OH-terminated α-cristobalite SiO2(101), 4.9 single SiOH/nm², reaction O-AlEt2* → O-AlHEt* + CH2=CH2 (β-hydride elimination; following O-H* + AlEt3 → O-AlEt2* + C2H6; the grafted Al is bonded to one O and one OH of the surface), 1.63 nm² surface cell; r²SCAN+rVV10; length of the new Al-H bond in the product 1.61 Å